Computed values

NbW₃Ti₂C₃ (space group P3m1) was studied in WC, where its DOS within ~0.2 eV of E_F equals 0.450 states/eV per atom.

In₂GaAs₂Sb (space group P3m1) (ε = +1.6% along [0001], all other strain components zero) was studied in HSE06, where its DOS within ~0.2 eV of E_F equals 0.038 states/eV per atom.

Within WC, ZrTiSi (space group I4/mmm) is found to have a DOS within ~0.2 eV of E_F of 0.936 states/eV per atom.

HfTiZnCu (space group P4mm) (on the lattice of HfTiAuCu) was studied in HSE06, where its DOS within ~0.2 eV of E_F equals 0.267 states/eV per atom and its mean magnitude of the group velocity on the Fermi surface equals 6.126 10⁵ m/s.

WNbGe₂ (space group P-6m2) was studied in r²SCAN+SOC, where its DOS within ~0.2 eV of E_F equals 0.539 states/eV per atom and its mean magnitude of the group velocity on the Fermi surface equals 3.939 10⁵ m/s.

Within optB88-vdW, Ag₃In (space group Pmm2) (remark: doubtful: it relaxed to a cell whose proportions differ from the given one's by over 8%) is found to have a DOS within ~0.2 eV of E_F of 0.307 states/eV per atom and a mean magnitude of the group velocity on the Fermi surface of 9.862 10⁵ m/s.

HfNb2 (space group Cmcm) (on the lattice of TiNb2) was studied in LDA, where its DOS within ~0.2 eV of E_F equals 1.174 states/eV per atom.

Within TPSS, MnAu2 (space group Immm) is found to have a DOS within ~0.2 eV of E_F of 0.325 states/eV per atom, a mean magnitude of the group velocity on the Fermi surface of 8.106 10⁵ m/s, a spin polarization ratio near the Fermi energy of -7.52 % and a largest local spin magnetic moment μ_spin of 3.928 μ_B. When MnAu2 (tetragonal, I4/mmm) is measured, the ordered moment is 3.04 μB (for Mn, 290 K).

Within PBEsol, AuZn₂Al (space group I-4m2) is found to have a DOS within ~0.2 eV of E_F of 0.376 states/eV per atom, a mean magnitude of the group velocity on the Fermi surface of 9.829 10⁵ m/s, an isotropically averaged Drude plasma energy of 9.257 eV, a ħω_p,ab of 9.166 eV, an ω_p ∥ c of 9.437 eV and a direction-averaged ρλ of 6.773 10⁻¹⁶ Ω m².

CrRh (space group Pmma) (4 GPa) was studied in PBEsol, where its DOS within ~0.2 eV of E_F equals 0.974 states/eV per atom and its mean magnitude of the group velocity on the Fermi surface equals 3.588 10⁵ m/s.

Within r²SCAN, Sr₂OsGa (space group R3m) is found to have a DOS within ~0.2 eV of E_F of 0.705 states/eV per atom, an isotropically averaged Drude plasma energy of 3.274 eV, a ħω_p,ab of 3.369 eV, an ω_p ∥ c of 3.076 eV, a direction-averaged ρλ of 20.94 10⁻¹⁶ Ω m² and a basal-plane resistivity scaling figure of merit (ρ_0λ) of 21.17 10⁻¹⁶ Ω m².

Within LDA, CaAuSi (space group P-6m2) (remark: doubtful: it relaxed to a cell whose proportions differ from the given one's by over 8%) is found to have a DOS within ~0.2 eV of E_F of 0.408 states/eV per atom and a mean magnitude of the group velocity on the Fermi surface of 6.533 10⁵ m/s.